When a short-circuited Pt(111)/wurtzite Al₀.₆₇Sc₀.₃₃N(0001)/Pt(111) capacitor (8 cation planes thick, ordered alloy with zigzag chains of the rarer cation, fcc Pt strained to fit the film, abrupt single-domain model, polarized from bottom to top, with one N vacancy in the layer of cation plane 3 from the bottom, one per 55 Å², neutral cell) is calculated with r2SCAN+rVV10 (remark: not checked against measurements), the d(vacancy–nearest Sc) after relaxation is 2.07 Å, the d(vacancy–nearest N) after relaxation is 2.90 Å and the d(vacancy–nearest Al) after relaxation is 1.90 Å.